{"formula": "melt-quenched amorphous Al2O3-SiO2 (molar ratio 50.4:49.6)", "xc": "r²SCAN", "remark": "a learned potential made the glass", "static dielectric constant": 7.02}